(1 1 0)-oriented CuAu-type BiNa surface, t_film = 7.3 Å; PBE; average nearest-neighbor distance 3.411 Å; geometric slab thickness excluding atomic radii 5.482 Å; smallest interatomic separation 3.380 Å